Simulation summary

Calculations on m-phase ZrO2 (P21/c) containing barium at 6.25% and tungsten at 6.25% of all cations (σ = 0, single SQS configuration, Zr28Ba2W2O64) with r²SCAN+rVV10 yield an average length of bonds to Ba of 2.509 Å.